Computed values

Crystal, Space group, Case, Method, Largest shift of a host atom [Å]
GeSi3O8, "C2, no. 5", "F_{i}[0] defect, cell size N_atoms = 24", DFT-PBEsol, 0.621
aluminum, -, "N_{i}[0] defect, cell size N_atoms = 27", DFT-PBE, 0.125